DFT results

PBEsol run on monoclinic ordered Co2Hf0.5Zr0.5Si2(0 1 0) [C2/m], 5.5 Å film finished: density of states within about 0.2 eV of the Fermi level = 1.007 states/eV per atom
PBE run on monoclinic ZrGeSi [C2/c] finished: density of states within about 0.2 eV of the Fermi level = 0.319 states/eV per atom
r2SCAN+D3(BJ) run on 2H-NbS2 finished: density of states within about 0.2 eV of the Fermi level = 0.891 states/eV per atom
r2SCAN+rVV10 run on B2 RuAl [Pm-3m] finished: density of states within about 0.2 eV of the Fermi level = 0.759 states/eV per atom, mean Fermi velocity = 5.830 10⁵ m/s
PBEsol run on TaAsP, (100) film, about 12 Å thick (on the ordered crystal's own axes), with Bi for the outermost As (remark: doubtful: the average over energy may be far from the value at the Fermi level itself, and can even change the other way) finished: density of states within about 0.2 eV of the Fermi level = 0.323 states/eV per atom
PBE run on ScSe, film, in (110) orientation,, about 12 Å thick, with Te for the outermost Se finished: density of states within about 0.2 eV of the Fermi level = 0.595 states/eV per atom
PBE run on VAuZn2 [P4/mmm], (110) surface, 5.8 Å film finished: density of states within about 0.2 eV of the Fermi level = 0.570 states/eV per atom
LDA run on As4P3I3 [Cm], sheet, 2 layers finished: density of states within about 0.2 eV of the Fermi level = 0.350 states/eV per atom
vdW-DF-cx run on C40 TaGe2(0001), 6.8 Å film finished: density of states within about 0.2 eV of the Fermi level = 0.663 states/eV per atom
r2SCAN run on Nb2WMo2 [C2/m], (110) surface, 8.5 Å film finished: density of states within about 0.2 eV of the Fermi level = 0.763 states/eV per atom
PBE run on orthorhombic TiCuAl2(1 0 0) [Imm2], 4.1 Å film finished: density of states within about 0.2 eV of the Fermi level = 1.213 states/eV per atom
BLYP run on orthorhombic AuCuSn2 [Imm2] finished: density of states within about 0.2 eV of the Fermi level = 0.312 states/eV per atom